At the DFT-PBEsol level, Zn2InGaO5 (P63/mmc) (+3% biaxial strain in the (0001) plane, other dimensions held) shows a mean distance to the nearest neighbour of 2.008 Å, a shortest distance from Zn to its first shell of neighbours of 1.991 Å and a longest distance from Zn to its first shell of neighbours of 2.048 Å.

At the DFT-PBEsol level, a 2D slab of SnNbS4 (uniaxially strained in-plane by +1.5%, normal to a shortest lattice vector, remaining dimensions unchanged) shows a mean distance to the nearest neighbour of 2.488 Å, a height between the outermost atoms of 2.857 Å, a shortest distance from S to its first shell of neighbours of 2.466 Å and a longest distance from S to its first shell of neighbours of 2.641 Å.

At the DFT-PBEsol level, PdTiZrSi3 (Amm2) (lattice fixed to that of ZrTiNiSi3) shows a mean distance to the nearest neighbour of 2.554 Å and a mean distance from the Pd site to its 12 nearest neighbours of 2.715 Å.

At the DFT-PBEsol level, RuTi (P4/nmm) (lattice fixed to that of TiCu) shows a mean distance to the nearest neighbour of 2.498 Å and a mean distance from the Ru site to its 9 nearest neighbours of 2.668 Å.

According to DFT-PBE, cubic Sc2O3 (Ia-3) (sheared by +3.38% between the [001] and [110] axes) has a mean distance to the nearest neighbour of 2.094 Å, a shortest distance from Sc to its first shell of neighbours of 2.068 Å and a longest distance from Sc to its first shell of neighbours of 2.204 Å.

At the DFT-PBEsol level, Al2AsSb (Cm) (+1.6% biaxial strain in the (100) plane, other dimensions held) shows a mean distance to the nearest neighbour of 2.550 Å, a shortest distance from Sb to its first shell of neighbours of 2.631 Å and a longest distance from Sb to its first shell of neighbours of 2.698 Å.

According to DFT-PBE, AlP (F-43m) (on the lattice of AlAs) has a mean distance to the nearest neighbour of 2.482 Å and a mean distance from the P site to its 4 nearest neighbours of 2.482 Å.

At the DFT-PBE level, YScTi2O6 (P-3m1) (on the lattice of YScAl2O6) shows a mean distance to the nearest neighbour of 1.983 Å and a mean distance from the Ti site to its 5 nearest neighbours of 1.940 Å.

According to DFT (r2SCAN), Sn8Cu3Au5 (C2/m) ((001) biaxial strain, ε∥ = +1.5%, ε⊥ = 0) has a mean distance to the nearest neighbour of 2.722 Å, a shortest distance from Cu to its first shell of neighbours of 2.637 Å and a longest distance from Cu to its first shell of neighbours of 2.823 Å.

At the DFT-PBEsol level, ReTiPb2O6 (Fm-3m) (lattice fixed to that of Ca2TiReO6) shows a mean distance to the nearest neighbour of 2.097 Å and a mean distance from the Pb site to its 12 nearest neighbours of 2.743 Å.

At the DFT-PBEsol level, Al8P7As (R3) (lattice fixed to that of Ga8P7As) shows a mean distance to the nearest neighbour of 2.337 Å and a mean distance from the Al site to its 4 nearest neighbours of 2.391 Å.

According to DFT-PBEsol, CoFeB2 (P2_1/m) (sheared by +1.2% between the [100] and [010] axes) has a mean distance to the nearest neighbour of 1.946 Å, a shortest distance from Co to its first shell of neighbours of 2.087 Å and a longest distance from Co to its first shell of neighbours of 2.109 Å.